Computed values

Calculations on CaInF₆ (space group No. 225) with WC yield a calculated band gap of 0.00 eV.

With HSEsol, we obtain for a (001)-oriented surface of AgSbS₂ (space group No. 13) (5.4 Å slab) a calculated band gap of 1.60 eV. In the lab, bulk AgSbS2 (phase not stated) shows a band gap of 1.73 eV.